Computed values

monolayer of In₂Se₂Te adopting the α-In₂Se₃ structure, layer sequence Se–In–Te–In–Se from top to bottom, uniform polarization reversal at fixed lattice, starting with the fourfold metal below and sixfold above, s is the path length over all atoms | r2SCAN+rVV10 (remark: not checked against measurements) | height of the middle anion above the metals' mean at s = 0.29 Å: 0.41 Å | height of the middle anion above the metals' mean at s = 0.57 Å: 0.39 Å | height of the middle anion above the metals' mean at s = 0.87 Å: 0.35 Å | height of the middle anion above the metals' mean at s = 1.12 Å: 0.32 Å | height of the middle anion above the metals' mean at s = 1.46 Å: 0.25 Å | height of the middle anion above the metals' mean at s = 1.76 Å: 0.19 Å